DFT results

crystal; space group; case; theory; result
Hf2ZrMoN4; P3m1; pressurized to 5 GPa; RPBE; DOS within ~0.2 eV of EF 0.389 states/eV per atom
KLaNb2O6; P4/mmm; +0.5% isotropic strain within the (100) plane; GGA-PBE; "DOS within ~0.2 eV of EF 0.297 states/eV per atom; energy relative to the unstrained structure 0.691 meV atom⁻¹; mean biaxial stress (tension positive) 1.855 GPa"